Calculated properties

| formula | symmetry | case | method | result |
|---|---|---|---|---|
| neodymium gallate | No. 221 | - | DFT-PBE | energy of formation -2.46 eV/atom |
| C4CdN4S4Zn | No. 82 | ε_biax = +2.4% in the (001) plane, all other strains zero | DFT-PBEsol | mean distance to the nearest neighbour 1.460 Å; shortest distance from C to its first shell of neighbours 1.175 Å; longest distance from C to its first shell of neighbours 1.175 Å |
| Be4TeO7 | F-43m | at 3 GPa | DFT-PBEsol | theoretical smallest direct gap 1.528 eV |
| Al2CaHfO6 | No. 44 | - | HSE06@PBE | theoretical band gap 6.04 eV |
| PbSi11 | No. 8 | - | DFT-PBE | density of states within about 0.4 eV of the Fermi level 0.072 states/eV per atom |
| AlGe2SbSe5 | No. 156 | +0.8% (0001) biaxial strain | HSE06@PBE | theoretical smallest direct gap 0.812 eV |
| RuB4 | Pnnm | on the lattice of FeB4 | DFT-PBE | density of states within about 0.2 eV of the Fermi level 0.236 states/eV per atom |
| Ga5AlN3Sb3 | Pm | - | PET-OMAD-S (machine-learned potential) | energy of formation -0.11 eV/atom |